At the r²SCAN level, a neutral vacancy on the Ag sublattice in Pd7Ag (Fm-3m) (32-atom cell) shows a density of states within about 0.4 eV of the Fermi level of 1.346 states/eV per atom.